Within r2SCAN+rVV10, SbEt3 adsorbed on bare Cu(111) (coverage 0.67 per nm², intact) is found to have a shortest bond from adsorbate Sb to surface Cu of 2.73 Å.